Computed values

| Compound | Space group | Case | Method | Remark | Result |
|---|---|---|---|---|---|
| In8SnPb intermetallic | C2/m, monoclinic | (010) in-plane biaxial strain of -1.6% | PBEsol | - | density of states within about 0.2 eV of the Fermi level 0.448 states/eV per atom; mean in-plane stress, positive in tension -0.778 GPa |
| RuNi2Al3 intermetallic | P4/mmm, tetragonal | - | PET-OMat-S (machine-learned potential) | - | formation energy -0.67 eV/atom |
| MgBe3H4F4 | C2, monoclinic | - | r2SCAN | - | mean distance from Be to its 4 nearest neighbours 1.497 Å; mean distance from Mg to its 4 nearest neighbours 1.837 Å |
| gallium(III) telluride | I41md, tetragonal | (001) in-plane biaxial strain of -0.75% | r2SCAN | - | volume 35.3 Å³/atom |
| TaMo3 intermetallic | Immm, orthorhombic | - | HSE12s | - | theoretical band gap 0.00 eV |
| Ta3W4Ru intermetallic | Pmm2, orthorhombic | - | HSE06 | - | density of states within about 0.2 eV of the Fermi level 0.570 states/eV per atom |
| platinum iridium silicide (Pt3IrSi2) | Cm, monoclinic | - | r2SCAN+rVV10 | - | volume 15.0 Å³/atom |
| TaWSe2Te2 | P3m1 | - | r2SCAN+rVV10 | without LO-TO splitting | highest zone-center phonon frequency 268 cm-1 |
| Ga3AlP3N | Pmm2, orthorhombic | - | HSE06 | - | volume 17.5 Å³/atom |
| lanthanum scandium indium nitride (LaScIn2N4) | Cmmm, orthorhombic | - | r2SCAN | - | volume 13.8 Å³/atom |
| RuSn intermetallic | Pm-3m, cubic | - | SCAN | doubtful | density of states within about 0.4 eV of the Fermi level 0.358 states/eV per atom |
| potassium thallium hafnium fluoride (KTlHfF6) | P312, trigonal | - | vdW-DF3-opt2 | - | elastic constant C33 20.37 GPa; elastic constant C44 8.48 GPa; Poisson's ratio (Hill average) 0.337; longitudinal speed of sound in a polycrystal 2.571 km/s; transverse speed of sound in a polycrystal 1.276 km/s; elastic Debye temperature 158.3 K |
| AgCu intermetallic | Pm-3m, cubic | at the lattice parameters of PdCu | r2SCAN | - | phonon-limited resistivity at 300 K 2.2 μΩ cm |
| LaYCu2 intermetallic | Fm-3m, cubic | - | PBEsol | - | volume 21.7 Å³/atom |
| magnesium cadmium germanide (MgCd3Ge8) | R-3m, rhombohedral | - | PBEsol | - | formation energy 0.13 eV/atom |
| scandium gallium zinc oxide (ScGaZnO4) | R3m, rhombohedral | - | MS-PBEl | - | volume 11.6 Å³/atom |